The recoil ejection of F from the surface of reconstructed bare m-HfO2 (001), with O swapped for 2 F at 8.5 nm⁻² (one trajectory with 16.88 eV imparted along the outward normal to F lying 2.54 Å below the uppermost atom and held to the surface by 3 F-Hf bonds, 1.06 nm² surface cell at 0 K) was studied in r2SCAN molecular dynamics, where its instantaneous restoring force experienced by F at time 45.11 fs equals 1.13 eV/Å, its instantaneous restoring force experienced by F at time 58.26 fs equals 0.62 eV/Å, its instantaneous restoring force experienced by F at time 72.76 fs equals 0.23 eV/Å and its instantaneous restoring force experienced by F at time 88.09 fs equals 0.10 eV/Å.